InSiTe3 (P-31m), -2.4% uniaxial strain along [1-100] | MACE-MPA-0+D3(BJ) (machine-learned potential) | volume: 30.4 Å³ per atom